Computed values

optB88-vdW gives PtPdTeSe3 (Pc, No. 7) (remark: doubtful: it relaxed to a cell whose proportions differ from the given one's by over 8%) a mean atomic volume of 24.5 Å^3/atom.